With DFT-r2SCAN, we obtain for Au4FK5O8 (Pmmm) a shear modulus G of 24 GPa and an elastic modulus (E) of 63 GPa.
With DFT-PBE, we obtain for B3ErMo (P21/m) (spin polarization neglected) a shear modulus G of 158 GPa and an elastic modulus (E) of 375 GPa.
Calculations on ZrGa (I41/amd) with DFT-PBE yield a shear modulus G of 74 GPa and an elastic modulus (E) of 183 GPa.
With DFT-r2SCAN, we obtain for C3Mg2 (Pnnm) a shear modulus G of 49.4 GPa and an elastic modulus (E) of 127 GPa.